| compound | symmetry | system | functional | remark | surface energy [J/m²] |
|---|---|---|---|---|---|
| ordered MgIn0.75Ga0.25 (110) | P4/mmm | 11.3 Å thick film | LDA | doubtful: it includes the strain energy of another functional's geometry | 0.7 |
| IrCu (100) | C2/m | 10.7 Å thick film | r2SCAN+SOC | - | 1.9 |
| Ir2CoNi (100) | I-4m2 | 3.6 Å thick film | HSE06 | doubtful: it includes the strain energy of another functional's geometry | 1.5 |
| NbMoN (100) | P4/nmm | 10.8 Å thick film | PBEsol | - | 3.3 |
| ordered Ba0.25Ca0.75Se (110) | P4/mmm | 12.2 Å thick film | r2SCAN | - | 0.3 |
| ordered Hf0.8Zr0.2Fe (110) | P4/mmm | 8.8 Å thick film | r2SCAN | doubtful: it includes the strain energy of another functional's geometry | 2.2 |
| Hg2ZnTe3 (11-20) | P3m1 | 4.5 Å thick film | r2SCAN | - | 0.1 |
| Ni4Cu3 (100) | I4/mmm | 4.9 Å thick film | EAM (force field) | - | 2.9 |
| TaWMo2 (010) | Immm | 11.2 Å thick film | PBEsol | - | 3.2 |
| Sc4PdAg3 | P4/mmm | (110) surface, 7.1 Å film | PET-OMat-S (machine-learned potential) | - | 1.0 |
| LaCuGa (10-10) | P-62m | 6.1 Å thick film | PBEsol | - | 1.2 |
| Ag5Cu3 (100) | I4mm | 3.9 Å thick film | MACE-MPA-0 (machine-learned potential) | - | 0.9 |
| MnRu5Al4 (110) | P4/mmm | 8.4 Å thick film | PET-OMat-S (machine-learned potential) | - | 2.2 |
| Ca8Mg2Rh | C2/m | (001) surface, 13.4 Å film | PBEsol | - | 0.5 |
| CdHg2Se2Te (100) | Cmc2_1 | 19.8 Å thick film | r2SCAN+D3(BJ)-ATM | doubtful: it includes the strain energy of another functional's geometry | 0.2 |
| HfSnO4 | P2/c | (001) surface, 10.5 Å film | r2SCAN+D3(BJ) | - | 1.9 |